Computed values

With HSE06 on r²SCAN geometries, we obtain for an In atom (bonded to 5 O and 1 H; to 6 O without the defect; 1.95 Å from the defect) at an O vacancy holding two H (charge +2; as one H on metal and a hydroxyl; the missing O was bonded to 2 In and 1 Zn; nearest metals In at 2.1 Å, In at 2.1 Å, Zn at 2.6 Å, Zn at 3.6 Å and Zn at 3.6 Å) in amorphous InGaZnO4 of low density (5.53 g/cm³) (remark: such values missed their lab check, which had only other elements; a learned potential made the glass) a C_Q (e²qQ/h) of ¹¹⁵In of -115 MHz.